Computed values

Formula	Symmetry	System	Method	Remark	m_e* [m_0]
ZrSiC₂	P3m1, trigonal	-	PBEsol	-	3.35
ScSi₂TaO₈	I-4m2, tetragonal	+1% uniaxial strain along [001]	optB86b-vdW	-	1.75
MnPbCl₂I₂	-	isolated sheet	PBEsol+U	doubtful	0.37
GaLiCs₂H₄F₂	C2/m, monoclinic	-2% uniaxial strain along [001]	PBEsol	-	0.59